Simulation summary

| Formula | Case | Method | Nearest-neighbor B-Ir distance (shortest) [angstrom] | net atomic charge of the B solute from Bader analysis [e] | Expansion normal to the boundary relative to the clean boundary [angstrom] |
|---|---|---|---|---|---|
| B at the Σ = 9 (221)[1-10] symmetric tilt grain boundary in fcc Ir | interstitial impurity, 2.25 impurity atoms per nm² | r²SCAN | 2.10 | 0.33 | 0.08 |